1. molybdenum impurity at the Σ5 (210)[001] symmetric tilt boundary in fcc rhodium, Rh-site substitution, solute areal density 3.1 nm⁻²: DFT-r2SCAN smallest distance between an molybdenum atom and any rhodium atom 2.34 Å, molybdenum solute charge by Bader partitioning 1.06 e, grain boundary expansion relative to the clean boundary, measured along the boundary normal 0.01 Å